Calculated properties

Formula  Functional  Remark  Activation enthalpy at 298 K (from separated reactants, singlet path) [kJ/mol]
protolytic elimination of HBr from TaBr3F2 + HF to form TaBr2F3 in the gas phase  PBE0-D3(BJ)//ωB97X-D3(BJ)  the same calculation in ωB97M-V missed its lab check on activation energies  -7.7
gas-phase WOF4 + (CH3)3CNH2 ⟶ WO((CH3)3CNH)F3 + HF  PW6B95-D3(BJ)//ωB97X-D3(BJ)  the same calculation in ωB97M-V missed its lab check on activation energies  18.6